DFT-PBE gives Sn2GeSi3N8 (C2) (biaxially strained by +1.6% in the (001) plane, cell otherwise fixed) an effective mass of electrons of 0.25 m₀. Experiment gives unstrained TiO2 (anatase, I41/amd) an electron mass of 1 m_e (smallest effective mass, slightly oxygen-deficient). PBE+U predicts that rutile TiO2 (P42/mnm) (-2.4% uniaxial strain along [001], other dimensions held) (remark: doubtful) has an effective mass of electrons of 0.86 m₀. DFT (LDA) gives CdHfBr6 (R3) (remark: doubtful) an effective mass of electrons of 0.80 m₀. DFT-PBEsol predicts that SnC3O8 (C2) has an effective mass of electrons of 0.70 m₀.